OH-terminated α-cristobalite SiO₂(101) with 4.9 single Si-OH groups per nm², band of the symmetric C-H stretch of CH3 bonded to O (3 modes per cell) at the reacting site after the step O-H* + Si(nPr)(OMe)3 → O-Si(OMe)3* + C3H8, A_cell = 1.6 nm² / r2SCAN+rVV10 (remark: not checked against measurements; the product may have lower forms) / infrared intensity (per cell, field normal to the surface): 36 km/mol